Calculated properties

| Compound | Symmetry | Case | Functional | Remark | Result |
|---|---|---|---|---|---|
| diamond cubic Si | Fd-3m | interstitial C next to interstitial F, in its lowest form at each charge | DD-r2SCAN | - | (0/-) CTL above the VBM 0.70 eV; pressure coefficient of ε(0/-1) − E_V -11 meV/GPa; linear pressure coefficient of E_CBM − ε(0/-1) -6 meV/GPa |
| indium substituting for germanium in a free-standing black-phosphorus-like puckered GeSe monolayer | - | - | r2SCAN+rVV10 | such values missed their lab check | (+/0) CTL above the VBM 0.26 eV; (+/0) CTL below the CBM 1.35 eV; ε(+1/0) − E_vac -4.73 eV; (0/-) CTL above the VBM 0.75 eV; (0/-) CTL below the CBM 0.86 eV; ε(0/-1) − E_vac -4.24 eV |
| Dy2O3 | Ia-3 | boron atom occupying an oxygen lattice site (BO) | HSE06 hybrid DFT | the host's gap may be too narrow; 4f levels left out | (4+/3+) CTL above the VBM 2.74 eV; (4+/3+) CTL below the CBM 2.74 eV; (3+/2+) CTL above the VBM 3.45 eV; (3+/2+) CTL below the CBM 2.02 eV; (2+/0) CTL above the VBM 4.17 eV; (2+/0) CTL below the CBM 1.30 eV |
| alpha-quartz SiO2 | P3221 | As on Si's site next to a vacancy of O, net spin 1 μB at charge +2 and 0 μB at charge +1, in a metastable form at charge +2 | HISS | this method missed its lab check | (2+/+) CTL above the VBM 1.03 eV; (2+/+) CTL below the CBM 7.94 eV |
| N_O defect in melt-quenched amorphous InGaZnO4 (quench rate: 3 K/ps) | - | at an O site originally bonded to Ga at 1.89 Å, Ga at 1.89 Å, Ga at 1.92 Å | r2SCAN meta-GGA | a learned potential made the glass; not checked against measurements, and a related check on crystals missed; one site in one model; includes a lasting rearrangement of the glass | (+/-) CTL above the VBM 0.76 eV |
| In substitutional at the Se site of freestanding single-layer 2H-WSe2 | - | - | HSE06 hybrid DFT | such values missed their lab check | (+/0) CTL above the VBM 0.63 eV; (+/0) CTL below the CBM 1.44 eV; ε(+1/0) − E_vac -4.84 eV; (0/-) CTL above the VBM 1.60 eV; (0/-) CTL below the CBM 0.48 eV; ε(0/-1) − E_vac -3.88 eV |
| anatase TiO2 | - | platinum atom occupying a titanium lattice site (PtTi) | HSE06 hybrid DFT | spin-orbit coupling matters here, and is left out; less sure for a partly filled d or f shell; a charge may not be stable; the host's gap is unsure | (3+/2+) CTL above the VBM 0.72 eV; (3+/2+) CTL below the CBM 2.97 eV; (2+/+) CTL above the VBM 1.05 eV; (2+/+) CTL below the CBM 2.63 eV; (+/0) CTL above the VBM 1.13 eV; (+/0) CTL below the CBM 2.55 eV |
| α-GeTe | R3m | interstitial carbon (C(i)) | HSE06 + a hydrogenic model with r2SCAN's band mass | a lower state may be missing; spin-orbit coupling matters here, and is left out; this method missed its lab check | (0/-) CTL above the VBM 0.00 eV; (0/-) CTL below the CBM 0.72 eV; (-/2-) CTL above the VBM 0.00 eV; (-/2-) CTL below the CBM 0.72 eV |
| wurtzite GaN | - | oxygen–vacancy defect pair (ON–VN), in its lowest form at each charge | DD-r2SCAN | the pair may not be bound; its two charges lie on unlike sites or axes; not checked against measurements | (2+/+) CTL above the VBM 2.65 eV; pressure coefficient of ε(+2/+1) − E_V -9 meV/GPa; linear pressure coefficient of E_CBM − ε(+2/+1) 47 meV/GPa |
| N on S's site in free-standing monolayer 1T-ZrS2 | - | - | r2SCAN+rVV10 | a shallow level, mostly set by the cell's size; depends on the cell's size; one charge is never the lowest in HSE06 (negative U); such values missed their lab check | (0/-) CTL above the VBM 0.18 eV; (0/-) CTL below the CBM 1.35 eV; ε(0/-1) − E_vac -6.62 eV |
| β-Si3N4 | - | interstitial carbon (C(i)), net spin 1 μB at charge +1 and 2 μB at charge 0, in a metastable form at charge 0 | HISS | this method missed its lab check | (+/0) CTL above the VBM 3.44 eV; (+/0) CTL below the CBM 3.18 eV |
| isolated platinum adatom on an unsupported 2H-MoTe2 monolayer | - | - | HSE06 hybrid DFT | the defect holds the carrier little better than the perfect sheet does; the same atoms are lower as another defect; such values missed their lab check | (0/-) CTL above the VBM 1.68 eV; (0/-) CTL below the CBM -0.11 eV; ε(0/-1) − E_vac -3.54 eV |
| Se monovacancy in a freestanding 1T-phase HfSe2 monolayer | - | - | dielectric-dependent range-separated hybrid r2SCAN | a shallow level, mostly set by the cell's size; depends on the cell's size; such values missed their lab check | (2+/+) CTL above the VBM 1.19 eV; (2+/+) CTL below the CBM 0.87 eV; ε(+2/+1) − E_vac -5.30 eV; (+/0) CTL above the VBM 1.50 eV; (+/0) CTL below the CBM 0.55 eV; ε(+1/0) − E_vac -4.99 eV |
| ZrSiO4 | I41/amd | F on O's site next to interstitial H, in its lowest form at each charge | r2SCAN meta-GGA | the pair may not be bound; not checked against measurements | (2+/0) CTL above the VBM 3.06 eV; pressure coefficient of ε(+2/0) − E_V -6 meV/GPa; linear pressure coefficient of E_CBM − ε(+2/0) 34 meV/GPa |
| 4H-SiC | - | fluorine–vacancy defect pair (FC–VSi), on the hexagonal site of C and the quasi-cubic site of Si, net spin 1 μB at charge 0 and 0 μB at charge -1 | DD-r2SCAN | - | (0/-) CTL above the VBM 2.22 eV; (0/-) CTL below the CBM 1.29 eV |
| monoclinic HfO2 | P21/c | cobalt atom occupying a hafnium lattice site (CoHf), in its lowest form at each charge | DD-r2SCAN | not checked against measurements | (-/2-) CTL above the VBM 2.59 eV; pressure coefficient of ε(-1/-2) − E_V 31 meV/GPa; linear pressure coefficient of E_CBM − ε(-1/-2) -23 meV/GPa |